compound & symmetry & case & theory & remark & E$_f$ [eV per atom] \\
\hline
La$_2$FeCoO$_6$ & R$\bar{3}$ & - & r2SCAN & - & -2.74 \\
GaGe2Bi & I-42d & - & PET-OMat-S (machine-learned potential) & - & 0.11 \\
Sr$_2$UCuAgS$_5$ & Cm & - & r2SCAN & doubtful: it includes the strain energy of another functional's geometry & -1.62 \\
Y$_2$ScIn$_3$Se$_6$ & C2/m & - & MS1 & doubtful: it includes the strain energy of another functional's geometry & -1.30 \\
VRuAg$_2$ & P4/nmm & - & r2SCAN & - & -0.07 \\
Ta2W2MoS10 & Cm & sheet, 1 layer & rVV10 & - & -0.93 \\
Ti$_2$RuPtBi$_2$ & I$\bar{4}$2d & - & PBEsol & - & -0.41 \\
AgIn & P2$_1$/m & - & MS-PBEl & doubtful: it includes the strain energy of another functional's geometry & -0.04 \\
Ba$_2$SrSi$_3$O$_9$ & R$\bar{3}$m & - & r2SCAN & - & -3.04 \\
BiSbTe3 & Pmn21 & sheet, 1 layer & r2SCAN+D3(BJ) & - & -0.07 \\
Ca$_3$Pt$_4$Si$_2$ & C2/m & - & r2SCAN & - & -1.02 \\
ZrSi2-type HfGe$_2$ & - & - & BEEF-vdW & doubtful: it includes the strain energy of another functional's geometry & -0.41 \\
La$_2$YSc & R3m & - & r2SCAN & - & 0.07 \\
Ba$_2$Ca$_2$Ag$_4$Te$_3$SF$_4$ & I4mm & - & mBEEF & doubtful: it includes the strain energy of another functional's geometry & -2.10 \\
SnTe$_3$ & P4/nmm & - & HSE06 & doubtful: it includes the strain energy of another functional's geometry & -0.05 \\
Mg$_4$CuIn & C2/c & - & WC & doubtful: it includes the strain energy of another functional's geometry & -0.08 \\